First-principles data

At the HSE06 level, Nb-site Ta (TaNb) (14-fold site) in Nb8N (P42/mnm) (substitution level 1/32) shows a N(E) within ~0.4 eV of E_F of 0.690 states/eV per atom.